Computed values

| Formula | Case | Theory | Smallest bond length d(Si–N) [Å] | Longest Si–N bond length [Å] |
|---|---|---|---|---|
| β-Si3N4(0001) with 6.0 Cl and 6.0 NH per nm² | surface Si atom (bonded to 4 N; 3.2 Å below the surface's top heavy atom; one of 9 alike) | r²SCAN+rVV10 | 1.70 | 1.74 |